First-principles data

[SevenNet-0 (machine-learned potential)] ordered BiAl0.75Ga0.25O3 in P2, No. 3: volume per atom = 14.0 Å³ per atom
[vdW-DF3-opt2] BaAu3Ge in P4/nmm, No. 129: average DOS within approximately ±0.4 eV of the Fermi level = 0.369 states/eV per atom
[LDA] Y4AlS3 in Cmmm, Ga substituting for Al, 1 in 4 (remark: doubtful: it includes the strain energy of another functional's geometry): energy of substitution = -1.03 eV
[HSE06] Cd2ZnS3 in Pmn2_1, No. 31: computed widest DOS gap near the Fermi level EF = 2.164 eV, computed energy of the lowest unoccupied state relative to the highest occupied state = 2.164 eV
[r2SCAN] Zr2Al2Si2C5 in R-3m: lattice parameter a = 3.281 Å, unit-cell parameter c = 40.61 Å
[SevenNet-l3i5+D3(BJ) (machine-learned potential)] Li2HOCl in P4mm, No. 99: polycrystalline shear modulus in the Voigt-Reuss-Hill approximation = 23.81 GPa, modulus of elasticity (Hill average) = 59.92 GPa, C11 = 79.60 GPa, C12 = 60.31 GPa, C13 = 24.56 GPa, C33 = 40.18 GPa
[LDA] ordered MoAs0.5P0.5 in P-6m2, No. 187, neutral vacancy on the phosphorus sublattice, 36-site supercell, all Δμ = 0 relative to the elemental phases (remark: doubtful: it includes the strain energy of another functional's geometry): formation enthalpy = 4.13 eV
[HISS+SOC] In5AlAs4Sb2 in P1, No. 1: computed widest DOS gap near the Fermi level EF = 0.520 eV, computed energy of the lowest unoccupied state relative to the highest occupied state = 0.520 eV
[HSE06] TaPd3 in Pmmn, (100) surface, 9.1 Å film: workfunction = 4.72 eV
[HSE06] Ti5Cu3 in P4/mmm, No. 123, neutral antisite titanium on the copper sublattice (site 2 of 2), 32-site supercell, μ_Cu at the Cu-rich limit (remark: doubtful: it includes the strain energy of another functional's geometry): formation enthalpy = 0.87 eV
[HSE06] Tl2PdFBr3 in Amm2, No. 38 (remark: doubtful): computed widest DOS gap near the Fermi level EF = 1.615 eV
[HSE06] Ca5LaN4 in C2/m, (010) surface, 3.6 Å film: computed band gap = 0.00 eV